Calculated properties

a mean-field microkinetic model on RPBE//rev-vdW-DF2 (worse than guessing on published processes) predicts that thermal ALD of Rh on the Rh(100) surface from alternating pulses of [RhCl(PF3)2]2 and HCOOH (doses: 10 Pa for 2 s then 100 Pa for 10 s, with 5 s purges) (remark: this model missed its lab check; unlimited, CVD-like growth from an endless supply of gas) has a net Rh loading per cycle at T = 400 °C of 11 atoms/nm².